{"compound": "B2 TaRu", "method": "r²SCAN", "formation enthalpy [eV per atom]": -0.31}
{"compound": "InGaNAs", "space_group": "P3m1", "method": "PBEsol", "remark": "doubtful: it includes the strain energy of another functional's geometry", "formation enthalpy [eV per atom]": 0.14}
{"compound": "WMoS3Se", "space_group": "P3m1", "method": "LDA", "remark": "doubtful: it includes the strain energy of another functional's geometry", "formation enthalpy [eV per atom]": -1.00}
{"compound": "manganese tungstate", "space_group": "Cmmm", "system": "ferromagnetic configuration", "method": "WC", "remark": "doubtful: it includes the strain energy of another functional's geometry", "formation enthalpy [eV per atom]": -1.91, "experimental value": "MnWO4 (monoclinic, P2/c): formation enthalpy = -1305 kJ/mol (298 K)"}
{"compound": "W₃GaN", "space_group": "Pm-3m", "method": "PET-OMat-S (machine-learned potential)", "formation enthalpy [eV per atom]": 0.12}
{"compound": "Zn₄SnSiO₈", "space_group": "F-43m", "method": "PBE", "formation enthalpy [eV per atom]": -1.63}
{"compound": "W₂MoN₃", "space_group": "Imm2", "system": "Imm2 ordering, 50% unlike pairs", "method": "LDA", "remark": "doubtful: it includes the strain energy of another functional's geometry", "formation enthalpy [eV per atom]": -0.83}
{"compound": "Co₂GaAlO₅", "space_group": "P6₃/mmc", "method": "PBE+U", "formation enthalpy [eV per atom]": -2.04}
{"compound": "InTe3", "space_group": "R3m", "method": "PBEsol", "formation enthalpy [eV per atom]": -0.02}
{"compound": "TaNbO₄", "space_group": "P-42₁m", "method": "PBEsol", "formation enthalpy [eV per atom]": -2.67}
{"compound": "TiWIrCu", "space_group": "P4mm", "method": "PET-OMat-S (machine-learned potential)", "formation enthalpy [eV per atom]": -0.09}
{"compound": "Rb₃TaNb₂O₉", "space_group": "Cm", "method": "MACE-MPA-0 (machine-learned potential)", "remark": "doubtful", "formation enthalpy [eV per atom]": -2.59}
{"compound": "Re₄SeTe₇", "space_group": "P3m1", "method": "rev-vdW-DF2", "formation enthalpy [eV per atom]": 0.19}
{"compound": "Sb4Ga3P5As2", "space_group": "R3m", "method": "PBEsol", "formation enthalpy [eV per atom]": 0.07}
{"compound": "LiAu₇O₄", "space_group": "C2/m", "method": "SevenNet-l3i5 (machine-learned potential)", "formation enthalpy [eV per atom]": -0.24}
{"compound": "TaAlN₂", "space_group": "P-3m1", "method": "LDA", "remark": "doubtful: it includes the strain energy of another functional's geometry", "formation enthalpy [eV per atom]": -1.56}